DFT results

compound  symmetry  case  functional  remark  result
hexagonal Ni₂PTe₂  P6₃/mmc  2D sheet, 1 layer  r2SCAN+rVV10  -  density of states within about 0.2 eV of the Fermi energy 0.482 states/eV per atom
tetragonal TiZr₂Si₂  P4/mbm  -  DFT-LDA  -  density of states within about 0.4 eV of the Fermi energy 0.862 states/eV per atom
orthorhombic UBaO₄  Pbcm  neutral interstitial fluorine (Fᵢ), 24-atom cell  HSE06 hybrid DFT  doubtful  calculated largest gap near E_F 2.098 eV
AmCl3  P63/m  (0001) surface, 8.2 Å film  r2SCAN meta-GGA  -  ionization potential (IP) 6.3 eV
Ti3CN2  P4/nmm  (001) surface, 12.7 Å film  GGA-PBEsol  -  E_surf 1.9 J/m^2
CuSr₂Ge₂  -  (010) slab, about 9 Å thick (on the ordered crystal's own axes), with La for the outermost Sr  HSE06 hybrid DFT  -  calculated band gap 0.0 eV
FeCoSi  P-62m  (10-10) surface, 10.1 Å film  GGA-PBEsol  -  magnetization M 0.9 μB/atom
tetragonal AlInSb₂  P4̄m2  (100) surface, 15.7 Å film  PBEsol+D3  -  ionization potential (IP) 4.5 eV